{"formula": "amorphous InGaZnO4 of low density (5.53 g/cm³)", "case": "In atom (bonded to 5 O; 2.86 Å from the defect) at an O vacancy holding two H (charge +2; as one H on metal and a hydroxyl; the missing O was bonded to 2 In, 1 Ga and 1 Zn; nearest metals Ga at 1.7 Å, Zn at 2.0 Å, In at 2.6 Å, In at 2.9 Å and Ga at 3.1 Å)", "xc": "r²SCAN", "remark": "such values missed their lab check, which had only other elements; a learned potential made the glass", "quadrupole coupling C_Q of ¹¹⁵In [MHz]": 207, "field-gradient asymmetry η": 0.83}